Relaxed structures from a DFT study of Si substituting for Hf at the (011) twin boundary in monoclinic HfO2

They can include metastable forms and reference structures, such as a clean host or a free molecule. Learned potentials proposed many of the starting structures, and made any amorphous part.

A periodic cell (79 Hf, 160 O and 1 Si atoms), relaxed in r2SCAN:
240
Lattice="-3.3708 10.3634 -10.4455 3.3708 10.3634 10.4455 14.469 0 5.2227" pbc="T T T"
O -1.01 9.639 -8.638
Si -2.079 10.924 -8.557
O 3.312 11.197 -7.043
O -1.609 11.348 -7.015
Hf 5.052 10.129 -6.777
Hf 0.024 10.113 -6.696
Hf 2.172 12.731 -6.329
O -1.224 8.643 -6.061
O 3.86 8.622 -6.069
O -1.235 13.853 -6.011
O 0.583 6.422 -5.369
O 5.708 11.609 -5.366
O 0.608 11.601 -5.336
O 1.105 9.084 -5.126
O 6.169 9.094 -5.142
O 1.091 14.276 -5.131
O 2.899 6.873 -4.453
O 8.048 12.052 -4.464
O 2.91 12.079 -4.428
Hf -0.496 7.966 -4.158
Hf 4.622 7.966 -4.168
Hf 4.631 13.162 -4.157
Hf -0.476 13.175 -4.137
Hf 1.719 5.373 -3.732
Hf 1.742 10.569 -3.704
Hf 6.851 10.566 -3.739
Hf 1.728 15.767 -3.711
O 8.55 9.476 -3.453
O 3.449 14.676 -3.452
O 3.452 9.476 -3.447
O 10.803 11.499 -2.98
O 0.156 6.497 -2.758
O 5.26 6.498 -2.752
O 5.282 11.675 -2.755
O 0.136 16.878 -2.754
O 0.16 11.688 -2.739
O 0.632 3.818 -2.535
O 10.804 8.9 -2.473
O 0.645 9.011 -2.526
O 5.77 9.013 -2.529
O 0.646 14.203 -2.523
O 5.759 14.193 -2.533
O 7.651 11.266 -1.883
O 2.459 6.022 -1.833
O 7.582 6.034 -1.832
O 2.471 11.206 -1.818
O 2.45 16.406 -1.815
Hf 4.197 10.124 -1.552
Hf 9.334 10.066 -1.588
Hf 4.171 15.331 -1.555
Hf 4.17 4.929 -1.545
Hf 1.246 2.33 -1.158
Hf 1.289 7.536 -1.122
Hf 6.404 7.534 -1.125
Hf 11.514 7.52 -1.13
Hf 1.289 12.724 -1.11
Hf 6.418 12.716 -1.138
Hf 11.531 12.789 -1.077
Hf 1.236 17.962 -1.11
O 3.015 13.797 -0.852
O 2.984 3.428 -0.787
O 3.017 8.611 -0.846
O 8.121 8.641 -0.831
O 8.12 13.822 -0.832
O 4.846 11.607 -0.156
O 9.981 11.617 -0.246
O 4.834 6.415 -0.147
O 9.945 6.424 -0.146
O 4.783 16.826 -0.123
O 0.146 19.428 -0.017
O 0.22 3.931 0.075
O 5.312 3.904 0.097
O 0.214 9.087 0.081
O 5.324 9.089 0.076
O 10.44 9.094 0.104
O 0.208 14.261 0.081
O 5.323 14.293 0.071
O 10.447 14.276 0.079
O 1.941 1.659 0.85
O 2.036 6.871 0.776
O 7.145 6.893 0.776
O 12.26 6.894 0.793
O 2.03 12.075 0.783
O 7.16 12.057 0.755
O 12.27 12.077 0.789
O 7.133 17.248 0.773
O 1.99 17.301 0.813
Hf 3.756 13.159 1.045
Hf 8.855 13.166 1.048
Hf 3.68 18.367 1.05
Hf 3.763 2.803 1.07
Hf 8.865 2.793 1.051
Hf 3.756 7.97 1.051
Hf 8.872 7.977 1.062
Hf 0.856 5.383 1.486
Hf 5.977 5.389 1.492
Hf 11.082 5.382 1.489
Hf 0.853 10.561 1.489
Hf 5.973 10.564 1.483
Hf 11.09 10.565 1.482
Hf 0.842 15.739 1.484
Hf 5.95 15.755 1.487
Hf 11.08 15.76 1.496
O 2.557 4.266 1.801
O 7.688 4.299 1.77
O 12.801 4.297 1.763
O 2.577 9.476 1.755
O 7.689 9.474 1.774
O 12.811 9.488 1.77
O 2.586 14.676 1.75
O 7.679 14.655 1.769
O 12.796 14.661 1.784
O 4.403 11.68 2.446
O 9.517 11.679 2.428
O 4.39 1.318 2.473
O 9.479 1.319 2.461
O 4.394 6.496 2.466
O 9.506 6.5 2.468
O 4.384 16.878 2.462
O 9.501 16.861 2.461
O 4.886 3.829 2.694
O 10.002 3.832 2.686
O 4.894 9.008 2.679
O 10.005 9.014 2.698
O 4.888 14.195 2.684
O 9.996 14.194 2.688
O 4.793 19.378 2.672
O 9.976 19.377 2.685
O 1.589 6.022 3.389
O 6.708 6.03 3.392
O 11.821 6.04 3.384
O 1.591 11.203 3.384
O 6.718 11.224 3.371
O 11.818 11.21 3.391
O 1.597 16.384 3.391
O 6.701 16.392 3.384
O 11.816 16.401 3.388
Hf 8.435 4.95 3.669
Hf 3.326 4.963 3.678
Hf 13.535 4.951 3.668
Hf 3.318 10.127 3.652
Hf 8.432 10.129 3.663
Hf 13.542 10.13 3.674
Hf 3.313 15.309 3.658
Hf 8.434 15.315 3.666
Hf 13.538 15.319 3.675
Hf 10.647 2.355 4.096
Hf 5.537 7.544 4.103
Hf 10.645 7.539 4.105
Hf 5.538 12.723 4.089
Hf 10.648 12.723 4.096
Hf 5.531 17.881 4.101
Hf 10.651 17.913 4.117
O 7.257 3.438 4.381
O 12.336 3.486 4.395
O 2.139 8.619 4.368
O 7.257 8.628 4.382
O 12.368 8.623 4.382
O 2.141 13.795 4.36
O 7.253 13.818 4.384
O 12.365 13.803 4.384
O 12.301 19.037 4.387
O 14.072 1.391 4.858
O 3.97 11.606 5.039
O 3.965 6.427 5.081
O 9.075 6.421 5.08
O 14.185 6.43 5.074
O 9.076 11.607 5.062
O 14.185 11.597 5.085
O 9.061 16.787 5.081
O 14.183 16.767 5.078
O 9.561 3.909 5.303
O 4.454 9.094 5.277
O 9.566 9.092 5.308
O 4.452 14.273 5.296
O 9.569 14.277 5.303
O 6.274 6.899 6.003
O 11.387 6.889 6.001
O 6.286 12.066 5.978
O 11.381 12.068 5.998
O 11.394 17.255 5.998
Hf 13.163 2.73 6.21
Hf 2.877 7.987 6.273
Hf 8.001 7.971 6.285
Hf 13.107 7.97 6.277
Hf 2.876 13.149 6.259
Hf 13.102 13.149 6.282
Hf 7.998 13.159 6.274
Hf 13.162 18.385 6.269
Hf 10.227 5.367 6.713
Hf 5.104 10.561 6.684
Hf 10.21 10.563 6.712
Hf 10.222 15.763 6.71
O 11.94 4.279 6.981
O 6.826 9.476 6.996
O 11.929 9.479 6.992
O 6.8 14.639 7.012
O 11.922 14.648 6.996
O 3.553 11.669 7.609
O 8.637 6.499 7.699
O 13.755 6.482 7.681
O 8.638 11.681 7.683
O 13.745 11.67 7.689
O 13.75 16.81 7.675
O 14.212 3.759 7.91
O 4.029 9.024 7.867
O 9.129 9.014 7.923
O 14.239 9.001 7.912
O 9.119 14.194 7.924
O 14.246 14.176 7.907
O 10.945 6.034 8.611
O 5.839 11.225 8.601
O 10.945 11.211 8.615
Hf 12.656 4.944 8.866
Hf 7.549 10.141 8.886
Hf 12.667 10.124 8.891
Hf 12.678 15.312 8.88
Hf 9.758 7.543 9.332
Hf 14.884 7.534 9.326
Hf 9.774 12.722 9.319
Hf 14.883 12.711 9.319
O 6.36 8.649 9.626
O 11.48 8.625 9.606
O 11.489 13.803 9.602
O 13.308 6.418 10.295
O 8.185 11.615 10.303
O 13.307 11.601 10.298
O 8.668 9.105 10.537
O 13.798 9.084 10.521
O 13.807 14.273 10.519
O 15.626 6.889 11.219
O 10.502 12.075 11.226
O 15.623 12.069 11.211
Hf 12.229 7.971 11.5
Hf 9.336 10.576 11.929
Hf 14.447 10.562 11.94
O 11.031 9.469 12.219
O 16.161 9.475 12.208
O 15.164 11.22 13.81
Hf 16.925 10.139 14.124

A periodic cell (80 Hf and 160 O atoms), relaxed in r2SCAN:
240
Lattice="-3.3708 10.3634 -10.4455 3.3708 10.3634 10.4455 14.469 0 5.2227" pbc="T T T"
Hf -2.518 10.565 -8.957
O -0.792 9.487 -8.684
O -1.781 11.208 -7.054
O 3.332 11.209 -7.054
Hf -0.056 10.131 -6.781
Hf 5.058 10.131 -6.781
Hf 2.16 12.722 -6.345
O -1.228 8.618 -6.072
O 3.885 8.618 -6.072
O -1.228 13.799 -6.072
O 0.587 6.422 -5.369
O 0.587 11.604 -5.37
O 5.701 11.604 -5.37
O 1.082 9.093 -5.145
O 6.195 9.092 -5.145
O 1.082 14.274 -5.145
O 2.897 6.896 -4.442
O 2.897 12.078 -4.443
O 8.01 12.078 -4.443
Hf -0.492 7.974 -4.17
Hf 4.622 7.974 -4.17
Hf -0.491 13.156 -4.17
Hf 4.622 13.156 -4.17
Hf 1.724 5.384 -3.734
Hf 1.724 10.565 -3.734
Hf 6.838 10.565 -3.734
Hf 1.724 15.747 -3.734
O 3.45 9.487 -3.461
O 8.563 9.487 -3.461
O 3.45 14.669 -3.461
O 0.151 6.502 -2.758
O 5.265 6.502 -2.758
O 0.151 11.683 -2.758
O 5.265 11.683 -2.758
O 10.379 11.683 -2.759
O 0.151 16.865 -2.758
O 0.646 3.831 -2.534
O 0.646 9.013 -2.534
O 5.759 9.013 -2.534
O 10.873 9.013 -2.534
O 0.646 14.194 -2.534
O 5.759 14.194 -2.534
O 2.461 6.027 -1.831
O 7.574 6.027 -1.831
O 2.461 11.209 -1.831
O 7.575 11.209 -1.832
O 2.461 16.391 -1.831
Hf 4.186 4.949 -1.558
Hf 4.186 10.131 -1.558
Hf 9.3 10.131 -1.558
Hf 4.186 15.313 -1.558
Hf 1.288 2.358 -1.123
Hf 1.288 7.54 -1.122
Hf 6.402 7.54 -1.122
Hf 11.515 7.54 -1.122
Hf 1.289 12.722 -1.122
Hf 6.402 12.722 -1.123
Hf 11.516 12.722 -1.123
Hf 1.288 17.904 -1.122
O 3.014 3.436 -0.849
O 3.014 8.618 -0.849
O 8.128 8.618 -0.85
O 3.014 13.8 -0.85
O 8.128 13.8 -0.85
O 4.829 6.422 -0.147
O 9.943 6.422 -0.147
O 4.829 11.604 -0.147
O 9.943 11.604 -0.147
O 4.829 16.785 -0.147
O 0.21 3.911 0.078
O 5.324 3.911 0.078
O 0.21 9.093 0.078
O 5.324 9.093 0.078
O 10.437 9.093 0.078
O 0.21 14.274 0.078
O 5.324 14.274 0.078
O 10.437 14.274 0.077
O 0.21 19.456 0.077
O 2.026 1.715 0.78
O 2.025 6.897 0.78
O 7.139 6.897 0.78
O 12.252 6.897 0.78
O 2.025 12.078 0.78
O 7.139 12.078 0.78
O 12.252 12.078 0.78
O 2.025 17.26 0.78
O 7.139 17.26 0.78
Hf 3.751 2.793 1.053
Hf 8.864 2.793 1.053
Hf 3.751 7.974 1.053
Hf 8.864 7.975 1.053
Hf 3.751 13.156 1.053
Hf 8.864 13.156 1.053
Hf 3.751 18.338 1.053
Hf 0.853 5.384 1.489
Hf 5.967 5.384 1.489
Hf 11.08 5.384 1.489
Hf 0.853 10.565 1.489
Hf 5.966 10.565 1.489
Hf 11.08 10.565 1.489
Hf 0.853 15.747 1.489
Hf 5.967 15.747 1.489
Hf 11.08 15.747 1.489
O 2.579 4.306 1.762
O 7.692 4.306 1.762
O 12.805 4.306 1.762
O 2.578 9.488 1.762
O 7.692 9.488 1.762
O 12.805 9.487 1.762
O 2.578 14.669 1.762
O 7.692 14.669 1.762
O 12.805 14.669 1.762
O 4.394 1.32 2.465
O 9.507 1.32 2.465
O 4.394 6.502 2.465
O 9.507 6.502 2.465
O 4.393 11.684 2.465
O 9.507 11.683 2.464
O 4.394 16.865 2.465
O 9.507 16.865 2.464
O 4.888 3.831 2.689
O 10.001 3.831 2.689
O 4.888 9.013 2.689
O 10.001 9.013 2.689
O 4.888 14.195 2.689
O 10.002 14.194 2.689
O 4.888 19.376 2.689
O 10.001 19.376 2.689
O 1.59 6.027 3.392
O 6.703 6.027 3.392
O 11.816 6.027 3.392
O 1.59 11.209 3.392
O 6.703 11.209 3.392
O 11.816 11.209 3.392
O 1.59 16.391 3.392
O 6.703 16.391 3.392
O 11.817 16.39 3.391
Hf 3.315 4.949 3.664
Hf 8.429 4.949 3.665
Hf 13.542 4.949 3.665
Hf 3.315 10.131 3.664
Hf 8.428 10.131 3.665
Hf 13.542 10.131 3.664
Hf 3.315 15.313 3.664
Hf 8.429 15.313 3.664
Hf 13.542 15.313 3.664
Hf 10.644 2.358 4.1
Hf 5.531 7.54 4.1
Hf 10.644 7.54 4.1
Hf 5.531 12.722 4.1
Hf 10.644 12.722 4.1
Hf 5.531 17.904 4.1
Hf 10.644 17.904 4.1
O 7.256 3.436 4.373
O 12.37 3.436 4.373
O 2.143 8.618 4.373
O 7.256 8.618 4.373
O 12.37 8.618 4.373
O 2.143 13.8 4.373
O 7.256 13.8 4.373
O 12.369 13.8 4.373
O 12.37 18.981 4.373
O 14.185 1.24 5.076
O 3.958 6.422 5.076
O 9.071 6.422 5.076
O 14.185 6.422 5.076
O 3.958 11.604 5.076
O 9.071 11.604 5.076
O 14.185 11.604 5.076
O 9.071 16.785 5.076
O 14.185 16.785 5.076
O 9.566 3.911 5.3
O 4.452 9.093 5.3
O 9.566 9.093 5.3
O 4.452 14.274 5.3
O 9.566 14.274 5.3
O 6.267 6.897 6.003
O 11.381 6.897 6.003
O 6.267 12.078 6.003
O 11.381 12.078 6.003
O 11.381 17.26 6.003
Hf 13.106 2.793 6.276
Hf 2.879 7.974 6.276
Hf 7.993 7.974 6.276
Hf 13.106 7.974 6.276
Hf 2.879 13.156 6.276
Hf 7.993 13.156 6.276
Hf 13.106 13.156 6.276
Hf 13.106 18.338 6.276
Hf 10.209 5.383 6.712
Hf 5.095 10.565 6.712
Hf 10.208 10.565 6.712
Hf 10.209 15.747 6.712
O 11.934 4.305 6.984
O 6.821 9.487 6.984
O 11.934 9.488 6.985
O 6.82 14.669 6.985
O 11.934 14.669 6.985
O 8.636 6.502 7.687
O 13.749 6.502 7.687
O 3.522 11.684 7.687
O 8.636 11.683 7.687
O 13.749 11.683 7.687
O 13.749 16.865 7.687
O 14.244 3.831 7.911
O 4.017 9.013 7.912
O 9.13 9.013 7.912
O 14.243 9.013 7.912
O 9.13 14.195 7.912
O 14.244 14.195 7.912
O 10.945 6.027 8.614
O 5.832 11.209 8.614
O 10.945 11.209 8.614
Hf 12.671 4.949 8.887
Hf 7.557 10.131 8.887
Hf 12.671 10.131 8.887
Hf 12.671 15.313 8.887
Hf 9.773 7.54 9.323
Hf 14.886 7.54 9.323
Hf 9.773 12.722 9.323
Hf 14.886 12.722 9.323
O 6.385 8.618 9.596
O 11.499 8.618 9.596
O 11.498 13.8 9.596
O 13.313 6.422 10.299
O 8.2 11.604 10.299
O 13.313 11.604 10.299
O 8.695 9.093 10.523
O 13.808 9.092 10.523
O 13.808 14.274 10.523
O 15.623 6.897 11.226
O 10.509 12.078 11.226
O 15.623 12.078 11.226
Hf 12.235 7.974 11.498
Hf 9.337 10.565 11.934
Hf 14.451 10.565 11.934
O 11.063 9.488 12.207
O 16.176 9.487 12.207
O 15.187 11.209 13.837
Hf 16.913 10.131 14.11

A periodic cell (107 Hf, 216 O and 1 Si atoms), relaxed in r2SCAN:
324
Lattice="9.3556 -7.3571 0 5.9847 7.3571 0 -0.0218 0.1695 32.8333" pbc="T T T"
O 4.567 -2.678 1.108
O 9.68 -2.679 1.111
O 5.439 4.679 1.109
O 2.352 0.814 1.245
O 7.465 0.815 1.246
O 12.579 0.814 1.246
Hf 10.701 -4.542 1.279
O 7.061 -2.902 1.341
O 12.175 -2.901 1.341
Hf 6.254 -0.982 1.343
Hf 11.367 -0.981 1.344
Hf 6.46 2.815 1.28
Hf 11.573 2.815 1.279
O 7.933 4.455 1.341
Hf 7.125 6.375 1.343
O 8.826 -4.977 1.895
O 4.583 2.382 1.895
O 9.696 2.381 1.895
O 5.13 -0.201 2.783
O 10.243 -0.201 2.784
O 6.001 7.155 2.783
O 6.455 -4.654 3.101
Hf 8.199 -3.245 3.145
O 2.393 -1.138 3.125
O 7.507 -1.137 3.124
O 12.62 -1.137 3.125
O 2.212 2.703 3.102
O 7.325 2.703 3.103
Hf 3.956 4.111 3.146
Hf 9.069 4.111 3.146
Hf 3.508 0.889 3.329
Hf 8.621 0.89 3.33
Hf 13.736 0.889 3.329
O 4.817 -2.666 3.987
O 9.931 -2.666 3.988
O 5.687 4.691 3.991
O 8.737 -4.972 4.361
O 4.494 2.384 4.362
O 9.609 2.384 4.361
Hf 5.965 -1.029 4.639
Hf 11.077 -1.028 4.64
Hf 6.836 6.328 4.639
O 1.89 0.897 4.877
O 7.003 0.898 4.878
O 12.117 0.898 4.877
Hf 10.603 -4.428 5.028
O 7.1 -2.888 5.04
O 12.213 -2.888 5.043
Hf 6.359 2.929 5.032
Hf 11.475 2.93 5.028
O 7.97 4.467 5.042
O 4.19 -0.14 5.145
O 9.303 -0.138 5.148
O 14.418 -0.138 5.146
O 9.527 -3.67 6.59
O 5.283 3.68 6.596
O 10.4 3.689 6.59
O 1.487 -0.972 6.67
O 6.599 -0.969 6.671
O 11.711 -0.97 6.671
Hf 3.089 0.521 6.737
Hf 8.198 0.522 6.739
Hf 13.313 0.521 6.738
O 6.662 -4.797 6.833
O 2.421 2.558 6.832
O 7.533 2.557 6.836
Hf 7.74 -2.836 7.099
Hf 12.853 -2.838 7.101
Hf 8.613 4.521 7.101
O 9.064 -6.244 7.66
O 3.778 -1.242 7.704
O 8.888 -1.243 7.702
O 14.004 -1.246 7.698
O 4.825 1.112 7.659
O 9.934 1.115 7.661
Hf 10.209 -4.673 8.342
Hf 11.078 2.684 8.343
Hf 5.966 2.68 8.351
O 6.179 -2.726 8.599
O 11.291 -2.731 8.591
Hf 5.539 -0.689 8.617
Hf 10.646 -0.689 8.61
O 7.044 4.619 8.595
Hf 6.409 6.665 8.607
O 1.99 0.79 8.717
O 7.102 0.791 8.732
O 12.215 0.789 8.716
O 8.456 -3.767 8.903
O 4.212 3.582 8.913
O 9.329 3.594 8.902
O 4.402 -0.07 10.189
O 9.492 -0.074 10.189
O 14.612 -0.087 10.18
O 10.862 -4.631 10.363
O 6.602 2.718 10.386
O 11.725 2.722 10.362
Hf 7.31 -3.16 10.481
Hf 12.422 -3.154 10.487
O 1.559 -1.111 10.5
O 6.678 -1.113 10.533
O 11.778 -1.107 10.498
Hf 8.177 4.2 10.482
Hf 2.643 0.836 10.741
Hf 12.864 0.834 10.743
Hf 7.742 0.842 10.771
O 8.036 -4.962 11.392
O 3.937 -2.595 11.427
O 9.052 -2.583 11.409
O 3.778 2.405 11.447
O 8.911 2.407 11.387
O 4.809 4.754 11.434
Hf 5.11 -1.013 12.008
Hf 10.216 -0.999 11.978
Hf 5.979 6.353 11.985
O 1.075 0.947 12.238
O 6.18 0.952 12.283
O 11.312 0.972 12.263
Hf 9.754 -4.376 12.357
O 6.226 -2.914 12.438
O 11.349 -2.874 12.415
Hf 5.506 2.985 12.39
Hf 10.623 2.974 12.359
O 7.11 4.46 12.418
O 13.546 -0.16 12.494
O 3.345 -0.144 12.488
O 8.493 -0.063 12.559
O 8.597 -3.772 13.897
O 10.896 -0.935 14.008
Hf 2.267 0.576 14.046
O 9.476 3.495 13.95
O 4.381 3.611 14.014
O 6.652 6.404 14.022
O 5.748 -0.969 14.07
Hf 7.316 0.537 14.12
Hf 12.5 0.575 14.08
O 10.986 -4.76 14.18
O 6.685 2.602 14.259
O 11.796 2.553 14.306
Hf 11.971 -2.8 14.434
Hf 7.774 4.543 14.444
Hf 6.861 -2.866 14.462
O 8.398 -6.239 14.683
O 4.116 1.116 14.799
O 8.04 -1.265 15.026
O 2.971 -1.196 15.034
O 13.165 -1.164 15.097
O 9.062 1.03 15.114
O 10.351 -2.794 15.72
Hf 9.381 -4.725 15.765
Hf 5.085 2.634 15.801
Hf 10.157 2.585 15.847
Hf 9.8 -0.869 15.916
Hf 5.577 6.776 15.909
O 5.29 -2.728 15.99
Hf 4.63 -0.593 16.044
O 1.327 0.804 15.97
O 6.216 4.697 15.954
O 11.375 0.655 16.087
O 6.388 0.818 16.062
O 7.736 -3.639 16.304
O 8.587 3.823 16.266
O 3.47 3.922 16.458
O 8.213 -6.298 17.093
O 4.044 1.287 17.247
Hf 6.52 -2.969 17.719
O 8.676 -0.819 17.742
O 9.173 1.798 17.668
Hf 7.464 4.553 17.715
O 10.314 -4.775 17.825
Si 12.54 -2.52 17.77
O 11.274 -1.434 17.797
O 3.321 -1.08 17.841
O 5.978 -0.974 17.794
Hf 12.42 0.621 17.802
Hf 2.138 0.852 17.828
Hf 7.373 0.858 17.842
O 11.533 2.594 17.823
O 6.253 2.782 17.812
O 6.765 6.492 17.795
O 13.672 -1.296 17.868
O 3.435 3.861 19.065
O 7.771 -3.583 19.175
O 8.56 3.801 19.228
Hf 4.604 -0.784 19.45
Hf 9.719 -0.93 19.511
O 11.172 0.585 19.472
O 6.113 0.785 19.511
Hf 10.093 2.524 19.532
O 5.274 -2.798 19.565
O 1.014 0.753 19.633
O 6.182 4.609 19.633
Hf 5.551 6.598 19.584
Hf 9.395 -4.688 19.697
Hf 5.099 2.644 19.691
O 13.788 1.023 19.801
O 10.314 -2.826 19.873
O 3.621 1.086 19.928
O 8.728 0.966 20.012
O 8.042 -1.356 20.631
O 13.205 -1.319 20.64
O 2.976 -1.303 20.657
Hf 6.835 -2.964 21.021
Hf 11.954 -2.865 21.096
Hf 7.774 4.456 21.068
O 11.707 2.51 21.18
O 10.91 -4.802 21.329
Hf 12.375 0.527 21.337
O 6.605 2.553 21.251
O 5.69 -0.947 21.449
Hf 2.183 0.531 21.401
Hf 7.256 0.488 21.377
O 10.851 -0.92 21.511
O 9.339 3.232 21.539
O 4.245 3.306 21.512
O 6.586 6.428 21.49
O 8.429 -4.162 21.6
O 8.536 0.121 22.902
O 3.46 0.151 22.913
O 13.665 0.164 22.874
O 6.175 -2.937 23.042
O 11.292 -2.893 23.088
Hf 5.481 2.995 23.133
Hf 10.579 2.972 23.104
O 7.049 4.448 23.076
Hf 9.719 -4.374 23.152
O 1.06 0.964 23.286
O 6.162 0.976 23.259
O 11.282 0.986 23.261
Hf 5.059 -1.003 23.476
Hf 10.166 -0.983 23.501
Hf 5.917 6.377 23.498
O 3.795 -2.541 23.847
O 8.915 -2.539 23.871
O 4.663 4.825 23.855
O 8.105 -4.919 24.312
O 8.955 2.442 24.267
O 3.844 2.454 24.261
Hf 2.626 0.903 24.733
Hf 7.725 0.901 24.719
Hf 12.836 0.909 24.717
O 1.511 -1.06 24.948
O 6.624 -1.068 24.931
Hf 7.289 -3.095 25.024
Hf 12.403 -3.082 25.029
O 11.739 -1.051 24.95
Hf 8.163 4.267 25.019
O 10.851 -4.538 25.143
O 6.593 2.817 25.127
O 11.713 2.817 25.133
O 4.261 -0.218 25.304
O 9.37 -0.197 25.31
O 14.475 -0.214 25.303
O 8.539 -3.467 26.581
O 4.297 3.88 26.576
O 9.409 3.881 26.574
O 7.064 0.862 26.744
O 12.18 0.868 26.749
O 1.953 0.862 26.752
O 6.172 -2.62 26.945
O 11.286 -2.617 26.948
Hf 5.504 -0.597 26.859
Hf 10.62 -0.59 26.865
O 7.041 4.734 26.944
Hf 6.375 6.762 26.86
Hf 10.175 -4.577 27.163
Hf 5.936 2.777 27.16
Hf 11.05 2.779 27.158
O 8.945 -6.126 27.598
O 4.701 1.231 27.596
O 9.818 1.234 27.605
O 3.872 -1.143 28.004
O 8.988 -1.14 28.008
O 14.099 -1.142 28.004
Hf 7.745 -2.689 28.405
Hf 12.859 -2.692 28.406
Hf 8.616 4.664 28.403
O 6.631 -4.648 28.622
O 2.388 2.708 28.622
O 7.502 2.706 28.62
Hf 3.066 0.693 28.729
Hf 8.18 0.693 28.731
Hf 13.293 0.695 28.728
O 1.491 -0.761 28.814
O 6.606 -0.76 28.816
O 11.72 -0.759 28.817
O 9.36 -3.829 28.99
O 5.119 3.525 28.986
O 10.233 3.53 28.986
O 4.304 0.405 30.316
O 9.417 0.405 30.319
O 14.531 0.405 30.316
O 7.103 -2.727 30.412
O 12.216 -2.728 30.41
O 7.974 4.628 30.409
Hf 5.545 -4.17 30.515
Hf 10.659 -4.171 30.517
Hf 6.417 3.186 30.516
O 1.933 1.134 30.623
O 7.047 1.135 30.624
O 12.16 1.135 30.624
Hf 5.935 -0.76 30.831
Hf 11.049 -0.76 30.832
Hf 6.806 6.596 30.83
O 4.717 -2.327 31.187
O 9.831 -2.327 31.189
O 5.588 5.03 31.186
O 9.206 -4.71 31.959
O 4.963 2.647 31.957
O 10.077 2.647 31.957
Hf 3.459 1.066 32.18
Hf 8.572 1.067 32.182
Hf 13.686 1.067 32.181
O 6.718 -4.387 32.343
O 2.369 -0.916 32.285
O 7.483 -0.915 32.286
O 12.596 -0.915 32.285
O 2.476 2.97 32.343
O 7.589 2.97 32.343
Hf 8.262 -2.88 32.423
Hf 4.02 4.477 32.424
Hf 9.133 4.477 32.423
O 5.089 -0.002 32.699
O 10.203 -0.002 32.7
O 5.961 7.355 32.699
